DFT results

The reaction [C2H3O2]* + HfCl4 → Cl* + [C2H3O2]HfCl3 at a full inhibitor layer of acetic acid (bound by AcOH + NH2* → C2H3O2* + NH3; 4.3 per nm²), less one molecule per cell, on amorphous Si3N4 with 4.3 NH2 and 4.3 NH per nm² (1.16 nm² cell) was studied in r²SCAN+rVV10 (remark: one patch of a glass that a learned potential made; the slab has a lower form), where its net Bader charge of the reacting Si atom at the TS equals 3.10 e, its net Bader charge of the reacting O atom at the TS equals -1.35 e, its net Bader charge of the reacting Hf atom at the TS equals 2.51 e and its net Bader charge of the reacting Cl atom at the TS equals -0.71 e.